Calculated properties

When orthorhombic O6Si2Ti (space group C222, No. 21) is calculated with RPBE (remark: doubtful), the electron effective mass is 3.47 electron masses.